- Zr2S3 (space group C2/m, no. 12), -2.25% strain along [100], no Poisson relaxation: r²SCAN spectral reflectance at 589 nm 33.07 %, refractive index at a wavelength of 589 nm 1.441, imaginary refractive index (589 nm) 1.629, refractive index at a wavelength of 193 nm 2.267, imaginary refractive index (193 nm) 1.722
- V2PdAu (space group P4/mmm, no. 123): LDA bulk modulus 232 GPa
- CoNi2Ga (space group P4/mmm, no. 123): r²SCAN+rVV10 density of states within about 0.2 eV of the Fermi energy 0.577 states/eV per atom, ⟨vF⟩ 2.875 10⁵ m/s, DOS spin polarization near EF -62.83 %, largest single-site spin moment (m_max) 1.781 μB, orbital moment of the most magnetic element 0.074 μB
- BaPdS2 (space group Cmcm, no. 63), -1% (001) biaxial strain: HSE06 average electron effective mass 0.51 mₑ
- CrRu2Pt6 (space group C2/m, no. 12): r²SCAN (remark: not the ground state; doubtful) enthalpy of formation -0.04 eV per atom
- MgCrF6 (space group R-3): OFR2 largest single-site spin moment (m_max) 1.855 μB
- Nb4Mo3Ru2 (space group P-3m1, no. 164): GGA-PBEsol frequency of the lowest Γ-point optical mode (negative values denote imaginary frequencies) 126.0 cm-1
- W5Mo7 (space group P2/m), +2% biaxial strain in the (001) plane: LDA density of states within about 0.4 eV of the Fermi energy 0.590 states/eV per atom
- Mo2Pt3 (space group P3m1, no. 156), P = 12 GPa: r²SCAN density of states within about 0.2 eV of the Fermi energy 0.793 states/eV per atom
- Bi2Si3Se9 (space group P63/m, no. 176): rev-vdW-DF2 theoretical band gap 1.21 eV
- LaMnSbO6 (space group P312, no. 149), P = 3 GPa: HSE06 largest single-site spin moment (m_max) 2.748 μB
- Li2CaNb2O7 (space group I4/mmm, no. 139): TASK hole eff. mass (directional harmonic avg.) 1.773 mₑ
- Ti2TaNbNi2Ge10 (space group I4/mmm, no. 139): optB86b-vdW theoretical band gap 0.00 eV
- Sr2Pd4As3Sb (space group P-4m2, no. 115): WC density of states within about 0.2 eV of the Fermi energy 0.517 states/eV per atom
- SnSc2Se2Te2 (space group P1, no. 1): LDA (remark: doubtful: it includes the strain energy of another functional's geometry) enthalpy of formation -1.02 eV per atom
- Ti5Zn2Al (space group I4/mmm): r²SCAN+SOC (remark: doubtful: it includes the strain energy of another functional's geometry) enthalpy of formation -0.26 eV per atom
- Ti3NbFe2 (space group P4/mmm): SevenNet-0 (machine-learned potential) enthalpy of formation -0.28 eV per atom
- YIn2Hf3C5N (space group P1, no. 1): PET-OMAD-S (machine-learned potential) VRH shear modulus G 92.37 GPa, Young's modulus (Voigt–Reuss–Hill average) 233.6 GPa, isotropic Poisson ratio (VRH) 0.265, polycrystalline longitudinal sound velocity 5.443 km/s, transverse wave speed cT in a polycrystalline solid 3.080 km/s, Debye temperature from elastic constants 431.6 K
- CsRbSn2O3 (space group R-3m, no. 166): r²SCAN cell volume per atom 25.1 Å^3/atom
- rock salt SnTe, -2.4% strain along [001], no Poisson relaxation: GGA-PBEsol E_strained − E_unstrained 8.252 meV atom⁻¹, uniaxial stress (tension positive) -3.716 GPa
- Zr4Ti4Ag3Hg (space group I4mm): GGA-PBEsol cell volume per atom 18.8 Å^3/atom
- CrMnPt6 (space group P4/mmm, no. 123), +1% (110) biaxial strain: PBEsol+DMFT theoretical band gap 0.00 eV
- CaLa2Zn6 (space group P6/mmm, no. 191), +1.5% axial strain in the [0001] direction: mBEEF density of states within about 0.2 eV of the Fermi energy 0.777 states/eV per atom
- zinc blende SiSn, -0.75% (111) biaxial strain: SCAN0 theoretical minimum direct band gap 2.405 eV, E_strained − E_unstrained 1.639 meV atom⁻¹, average in-plane stress (σxx + σyy)/2 (tensile > 0) -1.316 GPa